| crystal | space group | method | electronic density of states near the Fermi level (within about 0.4 eV) [states/eV per atom] |
|---|---|---|---|
| Sr2Ga3 | Cmcm, #63 | SG4 | 0.600 |